{"compound": "Sr2ScTaO6", "space_group": "No. 12", "method": "r²SCAN + SOC", "VB spin splitting [meV]": 0.00, "α (VB spin splitting) [eV Å]": 0.00, "split-off gap in the conduction band [eV]": 0.24, "SOC-induced conduction-band spin splitting [meV]": 0.00, "coefficient α of the linear-in-k spin splitting in the conduction band [eV Å]": 0.00}
{"compound": "LaSc2Co", "space_group": "No. 123", "method": "r2SCAN meta-GGA", "E_form [eV per atom]": -0.12}
{"compound": "Ag2In8Sn", "space_group": "No. 2", "method": "r2SCAN meta-GGA", "EFG tensor eigenvalue V_zz for Ag [×10²¹ V/m²]": 2.66, "Ag quadrupolar asymmetry parameter η_Q": 0.76, "EFG tensor eigenvalue V_zz for Sn [×10²¹ V/m²]": -8.48, "Sn quadrupolar asymmetry parameter η_Q": 0.33}
{"compound": "Ca5Ga6O14", "space_group": "No. 36", "method": "r2SCAN meta-GGA", "energy separation between the two highest valence bands [eV]": 0.00}
{"compound": "FeCrO4F", "space_group": "No. 15", "method": "HSE06 hybrid DFT", "calculated band gap E_g [eV]": 3.23}
{"compound": "MgAu6Ge", "space_group": "No. 123", "method": "r2SCAN meta-GGA", "unscreened plasma energy of the conduction electrons [eV]": 5.78, "unscreened plasma energy (minimum over polarisation directions) [eV]": 5.65, "−Re(ε)/Im(ε) at a wavelength of 633 nm": 0.93, "percentage of solar radiation absorbed by an opaque slab [%]": 27, "daylight transmittance of a 10 nm film [%]": 30, "hyperbolic window width [eV]": 0.00}
{"compound": "RbK3Tl4Cl8", "space_group": "No. 166", "method": "r²SCAN+rVV10 shifted to the HSE06 gap", "n_o(589 nm)": 1.84, "n (E ∥ c, λ = 589 nm)": 1.85}
{"compound": "Li4FeAlO6", "space_group": "No. 5", "method": "r²SCAN+U", "EFG tensor eigenvalue V_zz for Fe [×10²¹ V/m²]": 0.65, "Fe quadrupolar asymmetry parameter η_Q": 0.81, "EFG tensor eigenvalue V_zz for Al [×10²¹ V/m²]": 0.29, "Al quadrupolar asymmetry parameter η_Q": 0.33, "size of the Al NMR quadrupolar coupling C_Q [MHz]": 1.04, "highest Al NQR frequency [MHz]": 0.307}